Computed values

| formula | symmetry | functional | V/N [Å³/atom] |
|---|---|---|---|
| trigonal NiPtGeO6 | P-31c, trigonal | r²SCAN+U | 10.2 |
| rhombohedral FrNi2Se3 | R-3m, rhombohedral | r²SCAN+rVV10 | 25.5 |
| rhombohedral Sr3Pd7Ag2 | R-3m, rhombohedral | DFT-r2SCAN | 19.9 |
| tetragonal ScZr2Pt9 | P4/mmm, tetragonal | DFT-r2SCAN | 16.1 |
| monoclinic BaSrPuN3 | C2/c, monoclinic | DFT-r2SCAN | 19.7 |
| orthorhombic Zr4PN2 | Cmcm, orthorhombic | DFT-r2SCAN | 15.0 |
| Li8N2Po | I41md | DFT-r2SCAN | 12.3 |
| monoclinic CrTiO4 | C2/m, monoclinic | r²SCAN+U | 11.5 |
| monoclinic Sc2HfIn | P2_1/m, monoclinic | DFT-r2SCAN | 22.6 |
| orthorhombic CaRhZn2Ga | Imm2, orthorhombic | DFT-r2SCAN | 17.9 |
| rhombohedral Ca2Cu5Al12 | R-3m, rhombohedral | DFT-r2SCAN | 16.2 |
| Ti4N3S | P63/mmc | DFT-r2SCAN | 10.7 |